Compound & Symmetry & Functional & ε$_{s}$ \\
\hline
Sc$_{3}$VO$_{6}$ & R$\bar{3}$ & r²SCAN+U, with HSE06's ε∞ & 13.9 \\
Mo$_{2}$As$_{2}$O$_{9}$ & Pbcn & r²SCANh & 13.4 \\
Ge(TeO$_{3}$)$_{2}$ & P2$_{1}$/c & r²SCANh & 7.8 \\
Ca$_{2}$Hf$_{7}$O$_{16}$ & R$\bar{3}$ & HSE06 & 17.9 \\
GaSI & Pca21 & r²SCAN+rVV10 & 6.7 \\
tetragonal SiS$_{2}$ & - & B3LYP & 6.6 \\
BaTi6O13 & P-1 & r²SCANh & 43.5 \\
CsErHgSe$_{3}$ & Cmcm & HSEsol & 13.1 \\